Computed values

crystal	symmetry	case	functional	remark	result
CsLiO2Cl	Cm	-	SevenNet-0 (machine-learned potential)	without LO-TO splitting	highest zone-center phonon frequency 1229 cm⁻¹
Cs2PbBr2At2	I4/mmm	at p = 1.5 GPa	DFT (PBEsol)	-	computed band gap 1.7 eV
In2Ga3P3Bi2	R3m	-	DFT (PBEsol)	-	elastic constant C33 102.5 GPa; elastic constant C44 17.77 GPa; Poisson's ratio (Hill average) 0.324; longitudinal speed of sound in a polycrystal 3.761 km/s; transverse speed of sound in a polycrystal 1.920 km/s; elastic Debye temperature 214.7 K
Sr2NiO3	Immm	-	DFT (PBEsol)	-	density of states within about 0.2 eV of the Fermi level 0.330 states/eV per atom; spin polarisation near the Fermi level -25.27 %; shear modulus (Hill average) 68.14 GPa; Young's modulus (Hill average) 170.8 GPa; largest spin moment on one atom 0.128 μB; Poisson's ratio (Hill average) 0.253